First-principles data

TiN(100)/K2Se3(010) by r2SCAN+rVV10 (remark: this method failed a lab check: work of separation) -> W_sep 0.947 J/m^2
Ag2GeS3(100)/Nb2O5(001) by r2SCAN+rVV10 with HSE06 band edges -> band offset VBM(Ag2GeS3) − VBM(Nb2O5) 2.75 eV, band offset CBM(Ag2GeS3) − CBM(Nb2O5) 0.261 eV